compound, space group, system, functional, remark, result
GaSb (gallium antimonide), -, "silicon–vacancy complex (Si_Sb–v_Sb), ground-state structure at each charge state q", hybrid DFT (HSE06), not checked against measurements, "algebraically smallest eigenvalue of Pij, the elastic dipole tensor, in the 0 charge state (positive if the crystal expands) -17.2 eV; intermediate eigenvalue of the elastic dipole tensor in charge state 0 (positive for lattice expansion) -5.9 eV; maximum eigenvalue of the elastic dipole tensor Pij for q = 0 (positive = expansive) -4.6 eV"
the sublimation Ga2(C7H17N2O)2(Me)4(s) → Ga2(C7H17N2O)2(Me)4(g) (C7H17N2O has SMILES CN(C)CC([O-])CN(C)C), -, "molecular crystal, space group P-1, 1 formula unit per primitive cell, hypothetical packing copied from the In analogue, an ordered model of a disordered crystal", rev-vdW-DF2, this method missed its lab check on differences between like compounds; this functional's sublimation energies depend on the pseudopotentials, latent heat of sublimation at 298 K 135.9 kJ mol⁻¹
cubic MgSe4Zn3, No. 215, "substitutional lanthanum on the magnesium site (La_Mg), alloy with ordered site occupancies", DD-RSH-CAM, -, "r_min(La–Se), charge state q = +1 2.83 Å; off-center displacement of La (charge state +1) 0.04 Å"
amorphous 1:4:1 indium-gallium-zinc oxide, -, "O atom (bonded to 2 Ga and 1 Zn; to 3 Ga and 1 Zn without the defect; 2.74 Å from the defect) at interstitial H (charge +1; as a hydroxyl; nearest metals Ga at 2.3 Å, Zn at 2.4 Å, Zn at 2.4 Å, Ga at 2.7 Å and Ga at 3.0 Å)", HSE06 on r²SCAN geometries, such values missed their lab check; a learned potential made the glass, ¹⁷O QCC (C_Q) -4.39 MHz
gaseous InO2, -, name: indium dioxide, binary-encounter-Bethe (BEB) theory on G0W0 levels//ωB97X-D3(BJ), not checked against measurements, electron kinetic energy at the ionisation cross-section peak (E_peak) 92 eV
Ta2C, P-3m1, "Pd migration by the vacancy mechanism, on Ta's site, paired with a vacancy of Ta", PBEsol on r²SCAN geometries, not checked against measurements, "Eb(solute–vacancy), with Eb > 0 for attraction 0.75 eV"
step Si3H8* + I* -> SiH3SiH2SiH2* + HI* on Si-terminated tetragonal MoSi2(112) at 5.6 I per nm² precoverage, -, lateral cell area: 1.24 nm², rev-vdW-DF2, "the barrier may be far too high, as the path may not begin at the reactant's lowest pose; the surface itself rearranges; the layer rearranges into a higher form than its reference, and a lower one may exist; the search may have missed a lower arrangement of the layer", "Si-H bond length in the transition state (breaking bond) 1.76 Å; hydrogen-iodine distance in the activated complex (bond being formed) 1.98 Å; ν‡ (magnitude of the imaginary frequency, fixed slab) 398 1/cm; net adsorbate charge at the transition state from Bader analysis -0.19 e; zero-point vibrational energy correction to the forward reaction barrier -0.11 eV"
hydrogenated amorphous carbon (a-C:H) with 36% H (modelled as C96H54), -, "reaction C-C + HBr → C-Br + H-C of one molecule with one C-C bond, at one 1.57 Å bond picked as typical, with the attacked C bonded to 1 H and 3 C, and the leaving C to 4 C at angles of 98°, 104° and 121° to the bond", rev-vdW-DF2 on r²SCAN+rVV10 geometries, not checked against measurements; the glass is a bond-switching model, energy of the pre-reaction complex relative to the gas-phase molecule and the bare glass 1.41 eV
β-Si3N4(0001) with 6.0 NH2 and 6.0 NH per nm², -, "band of the C-C stretch of CH bonded to two C and Ru (the lower in wavenumber of 2 such; one mode per cell) at the reacting site after the step N-H* + RuCp2 → N-Ru(C5H5)* + CpH, 1.5 nm² cell", DFT-PBEsol, the product may have lower forms, mean bond distance of the stretching bonds 1.437 Å
β-Ga2O3, C2/m, "Mo on Ga's site, charge +1, spin 1, on the Ga site with 6 O at a mean 2.00 Å, about C1 symmetry, nucleus: Ga with 6 O at 1.92 to 2.12 Å, 3.12 Å from the atom with the most spin", r²SCAN on HSE06 geometries, the isotropic part lacks core polarization; in a test radical the isotropic part was over 25% off the all-electron value, A_iso(⁶⁹Ga) 81.8 MHz; anisotropic part (A∥ − a_iso)/2 of the ⁶⁹Ga hyperfine interaction 1.37 MHz
clean cobalt (0001) surface, -, "reaction Cu(acac)2 → Cu(acac)* + acac* (dissociative adsorption), lateral cell area of 0.84 nm²", rev-vdW-DF2//r²SCAN+rVV10, r2SCAN+rVV10 missed its lab check on barriers; a barrierless path may exist; a higher saddle may lie on the way; crowded by its periodic images; the saddle covers only a later part of the step, activation energy from the adsorbed state -0.12 eV; saddle-point energy relative to the separated reactants -2.25 eV; overall kinetic barrier (largest cumulative energy climb between any state and a later one) 0.00 eV
amorphous As2Se3, -, "reaction Se-Se + H2 → Se-H + H-Se of one molecule with one Se-Se bond, at one 2.37 Å bond picked for a low product, with the attacked Se bonded to 1 Se and 1 As, and the leaving Se to 1 Se and 1 As at an angle of 97° to the bond", r²SCAN+rVV10, this method missed its lab check on reaction energies; a learned potential made the glass, reaction energy relative to the gas-phase molecule and the pristine glass (negative = exothermic) 0.00 eV
one added water molecule (whole or as two hydroxyls) in amorphous In-Ga oxide (In:Ga = 1:5), -, -, HISS, "a learned potential made the glass; not checked against measurements, and a related check on crystals missed", σ(E_2OH − E_molecular) at sites beside voids 0.26 eV
hexagonal WC (tungsten carbide), No. 187, Ti_i migration, DFT (r2SCAN), -, Bader charge of Ti in the lowest-energy configuration 0.86 e; magnetic moment of Ti in the lowest-energy state 0 μ_B; relaxation volume in the lowest-energy state 15.9 Å^3; shortest Ti-C distance in the lowest-energy state 2.08 Å; shortest Ti-W distance in the lowest-energy state 2.28 Å
reaction SiH3N(CH3)2* → N(CH3)2* + SiH3* on Ni/Si-terminated NiSi(111) precovered with 2.6 PF3 per nm², -, lateral cell area: 1.16 nm², rev-vdW-DF2, "the saddle has no imaginary mode on a rigid slab; the layer rearranges into a higher form than its reference, and a lower one may exist", N-Si bond length in the transition state (breaking bond) 2.83 Å; net adsorbate charge at the transition state from Bader analysis -0.69 e; zero-point vibrational energy correction to the forward reaction barrier -0.05 eV
an S vacancy with added N near the interface of amorphous HfO2 on monolayer WS2, -, 1.5 Å into the monolayer WS2 from interface 1, TASK, one site in one model; the same calculation in HSE06 missed its lab check, ε(+1/0) − E_VBM (monolayer WS2) 0.10 eV; ε(0/-1) − E_VBM (monolayer WS2) 0.60 eV